Cd<sub>2</sub>Pd<sub>3</sub>Si in R-3m; HSE; volume 16.5 A^3/atom
CuPdS<sub>4</sub>V<sub>2</sub> in P-3m1; PET-MAD-S 1.6 (machine-learned potential); minimum optical phonon frequency ω<sub>min</sub> at the Γ point (imaginary modes negative) 35.01 1/cm
Hg<sub>4</sub>SSe<sub>2</sub>Te in P3m1; PET-OMat-S (machine-learned potential); minimum optical phonon frequency ω<sub>min</sub> at the Γ point (imaginary modes negative) 18.99 1/cm
AuPdRhZr in Pmmm, uniaxial strain ∥ [010]: -1.6%; r²SCAN; cell parameter a 3.856 Å; b lattice parameter 3.955 Å; unit-cell parameter c 4.252 Å; crystal density 12.74 g cm⁻³; avg. NN distance r<sub>NN</sub> 2.762 Å; minimum first-shell distance around Zr 2.762 Å
BaSr2Ti3O9 in P4/mmm; PBE0-1/3; calculated minimum direct band gap 5.068 eV
ordered BBr<sub>0.5</sub>I<sub>2.5</sub> in Pm; optB88-vdW; minimum optical phonon frequency ω<sub>min</sub> at the Γ point (imaginary modes negative) 33.89 1/cm
TaMo8 in I4/mmm; HSE; E<sub>f</sub> -0.07 eV/atom
MgO<sub>3</sub>Si in C2/m, biaxial ε<sub>∥</sub> = +0.8%, (001) plane; HSE06+BSE; electron–hole binding energy of the lowest direct excitonic state 0.810 eV; excitation energy of the lowest-lying bright excitonic state 5.973 eV; refractive index at λ = 589 nm from the Bethe–Salpeter equation 1.748 [experiment: unstrained MgO3Si (enstatite (orthorhombic)): refractive index 1.65 (at 589 nm, single value)]
O<sub>3</sub>SiZn in Amm2; CAM-B3LYP; calculated bandgap 8.06 eV
AgLu<sub>2</sub>Pd in P4/mmm, uniaxial strain ∥ [110]: +0.5%; GGA-PBEsol; calculated bandgap 0.00 eV
CuGa<sub>2</sub>Hf in P4/mmm; HSE; K<sub>0</sub> 120 GPa
TiNb2MoN4 in P3m1; GGA-PBEsol; volume 10.2 A^3/atom